First-principles data

F-43m ErNiSb(110) on R3c BiAlO3(11-20)
functional: r2SCAN+rVV10 with HSE06 band edges
remark: 4f levels left out
ΔEc (film relative to the substrate): -0.39 eV

trigonal KCd2F6 (space group P-31m, trigonal)
functional: HSE06
calculated E_gap: 0.35 eV

In0.25Al0.5Ga0.25N/Al0.6875Ga0.3125N on GaN(0001)
functional: HSE06+SOC
remark: this method failed a lab check: barrier for holes
ΔEv (first layer relative to the second layer): 0.274 eV

orthorhombic LaNi4Ir (space group Cmmm, orthorhombic)
functional: r²SCAN
Vzz at the Ir nucleus: -24.7 ×10²¹ V/m²
quadrupole asymmetry parameter for iridium: 0.78

Cr3CoIr4 (space group I4/mmm), 193Ir Mössbauer spectrum
functional: r²SCAN
Ir Mössbauer ΔEQ: 1.43 mm/s
Vzz at the Ir nucleus: 9.29 ×10²¹ V/m²
quadrupole asymmetry parameter for iridium: 0.01

antiperovskite Fe3NiN
functional: PBEsol
300 K current-weighted mean free path of conduction electrons: 1.3 nm
conductivity spin polarization (σ_maj − σ_min)/(σ_maj + σ_min): 16 %

Na4CdU3N8 (space group R-3m), Ni on U's site
functional: r2SCAN with HSE06 band edges
0–0 transition energy for hole capture starting from charge state -4: 1.30 eV

orthorhombic Mn2N (dimanganese nitride) (space group Cmcm, orthorhombic)
functional: r²SCAN
Vzz at the Mn nucleus: -2.65 ×10²¹ V/m²
quadrupole asymmetry parameter for manganese: 0.32
magnitude of CQ(Mn): 21.2 MHz
highest ν_NQR(Mn): 6.23 MHz
Vzz at the N nucleus: -1.92 ×10²¹ V/m²
quadrupole asymmetry parameter for nitrogen: 0.92

PtAu2Zn3 (space group C2/c), 197Au Mössbauer spectrum
functional: r²SCAN
Au Mössbauer ΔEQ: -1.62 mm/s
Vzz at the Au nucleus: -15.1 ×10²¹ V/m²
quadrupole asymmetry parameter for gold: 0.26

orthorhombic Ca2Co2RhIr2B4 (space group Fmmm, orthorhombic), 193Ir Mössbauer spectrum
functional: r²SCAN
Ir Mössbauer ΔEQ: 6.09 mm/s
Vzz at the Ir nucleus: 38.6 ×10²¹ V/m²
quadrupole asymmetry parameter for iridium: 0.38

tetragonal YbIrIn5 (space group P4/mmm, tetragonal), 193Ir Mössbauer spectrum
functional: r²SCAN
Ir Mössbauer ΔEQ: 0.29 mm/s
Vzz at the Ir nucleus: 1.85 ×10²¹ V/m²
quadrupole asymmetry parameter for iridium: 0.00

monoclinic Na2CrUS4 (space group P2/m, monoclinic)
functional: HSE06
calculated minimum direct band gap: 1.47 eV

tetragonal In8Sn (space group I4/mmm, tetragonal)
functional: r²SCAN
formation energy relative to the convex hull: 37 meV/atom

orthorhombic MoNi5Pt6 (space group Immm, orthorhombic)
functional: r2SCAN+SOC
orbital moment μL of Mo for spins parallel to the c axis: -0.008 μ_B

trigonal Ba5Pt2O9 (space group P321, trigonal), La_Ba defect, Wyckoff position 2d (1/3, 2/3, 0.25), most favorable growth conditions for the defect
functional: r2SCAN with HSE06 band edges
remark: further charges may be stable
formation energy with the Fermi level at midgap: 0.51 eV

monoclinic NiAs2O (space group C2/m, monoclinic)
functional: r²SCAN
Vzz at the Ni nucleus: 2.57 ×10²¹ V/m²
quadrupole asymmetry parameter for nickel: 0.44
magnitude of CQ(Ni): 10.1 MHz
highest ν_NQR(Ni): 5.19 MHz
Vzz at the O nucleus: -7.33 ×10²¹ V/m²
quadrupole asymmetry parameter for oxygen: 0.73

inverse perovskite Yb3PbO
functional: HSE06+SOC
equilibrium electron-hole pair density of the undoped crystal at 300 K: 1.1e+18 cm^-3
equilibrium electron-hole pair density of the undoped crystal at 600 K: 1.3e+19 cm^-3
equilibrium electron-hole pair density of the undoped crystal at 900 K: 3.7e+19 cm^-3

orthorhombic iridium(VI) fluoride
functional: r2SCAN+rVV10
Vzz at the Ir nucleus: 0.51 ×10²¹ V/m²
quadrupole asymmetry parameter for iridium: 0.13
magnitude of CQ(Ir): 10.1 MHz
highest ν_NQR(Ir): 5.06 MHz

beta-zirconium(II) iodide
functional: r2SCAN+SOC
remark: The undoped crystal's own electrons and holes change the coefficient by 10 μV/K or more up to 10¹⁸ per cm³ at 300 K, up to 10²⁰ at 600 K and up to 10²⁰ at 900 K, and the second set's often at heavier doping and lower temperature too. Those values, of which some even have their sign reversed, hang on the gap, and on giving electrons and holes the same relaxation time. r2SCAN usually makes a gap too narrow. HSE06 gives these bands a gap of 0.65 eV
undoped Seebeck coefficient at 300 K: -1 μV/K

orthorhombic CsCu2I3 (space group Cmcm, orthorhombic), structure relaxed with r2SCAN+rVV10
functional: G₀W₀@HSE06
calculated E_gap: 4.13 eV

orthorhombic CaAu (space group Pnma, orthorhombic)
functional: r²SCAN
magnitude of CQ(Au): 174 MHz
highest ν_NQR(Au): 92.7 MHz

CaIr2B2 (space group Fddd)
functional: r²SCAN
Vzz at the Ir nucleus: 33.9 ×10²¹ V/m²
quadrupole asymmetry parameter for iridium: 0.09

orthorhombic InGa2N3 (space group Cmc21, orthorhombic), vanadium substitutional on Ga, chemical potentials set by the host's decomposition products
functional: r2SCAN with HSE06 band edges
remark: further charges may be stable
formation energy with the Fermi level at midgap: -0.17 eV

tetragonal YTiTaIr2 (space group I-4m2, tetragonal), 193Ir Mössbauer spectrum
functional: r²SCAN
Ir Mössbauer ΔEQ: -2.90 mm/s
Vzz at the Ir nucleus: -18.5 ×10²¹ V/m²
quadrupole asymmetry parameter for iridium: 0.31

tetragonal CsAs4F13 (space group I-4, tetragonal)
functional: r²SCAN
rms vibrational amplitude of cesium along a single axis at T = 0 K: 0.054 Å
rms vibrational amplitude of arsenic along a single axis at T = 0 K: 0.052 Å
rms vibrational amplitude of fluorine along a single axis at T = 0 K: 0.080 Å

hexagonal Cs3OsN3 (space group P63/m, hexagonal)
functional: r2SCAN+rVV10
Vzz at the Os nucleus: 63.7 ×10²¹ V/m²
quadrupole asymmetry parameter for osmium: 0.00

spurrite Ca5Si2O8(CO3), Ca_i defect
functional: r2SCAN with HSE06 band edges
remark: further charges may be stable
classical barrier ΔEb for non-radiative hole capture in the +1 charge state: 0.27 eV

rhombohedral Zr3Al4C6 (space group R-3m, rhombohedral), electron transport
functional: HSE06+SOC
S (300 K, doping 1e+18 cm⁻³): -2 μV/K
S (300 K, doping 1e+19 cm⁻³): -2 μV/K

orthorhombic Al2Mo3O12 (aluminium molybdate) (space group Pbcn, orthorhombic), Nb_Mo defect, Wyckoff position 8d at (0.15, 0.1, 0.38), chemical potential limit that minimizes the defect formation energy
functional: r2SCAN with HSE06 band edges
E_f(q = 0, EF = E_VBM): 2.41 eV
E_f(q = -1, EF = E_VBM): 4.28 eV

monoclinic AuSnAs2 (space group C2/m, monoclinic)
functional: r²SCAN
Vzz at the Au nucleus: -20.6 ×10²¹ V/m²
quadrupole asymmetry parameter for gold: 0.57
magnitude of CQ(Au): 273 MHz
highest ν_NQR(Au): 144 MHz

monoclinic BiSb3Te3S3 (space group Cm, monoclinic), p-type carriers
functional: HSE06+SOC
S (900 K, doping 1e+18 cm⁻³): 29 μV/K

rhombohedral Ba2PtInO6 (space group R-3m, rhombohedral)
functional: r²SCAN
magnon stiffness constant D: 488 meV Å²
exchange stiffness: 1.3 pJ/m